According to r2SCAN+rVV10, a shorted capacitor of polar (Pca21) HfO2 (001) between W(110) electrodes (8 cation planes thick, bcc W strained to fit the film, abrupt single-domain model, polarization counted from cubic fluorite, with 1/2 O removed for each outermost cation at its top interface, polarized away from the top interface, at the interface that the polarization points away from) (remark: not checked against measurements) has an areal density of O(film)–W(electrode) contacts of 8.9 per nm², a d_min(O_film–W_electrode) of 2.06 Å, an average length of interfacial contacts between O atoms of the film and W atoms of the electrode of 2.16 Å, an areal density of Hf(film)–W(electrode) contacts of 29.3 per nm², a d_min(Hf_film–W_electrode) of 2.77 Å and an average length of interfacial contacts between Hf atoms of the film and W atoms of the electrode of 3.39 Å.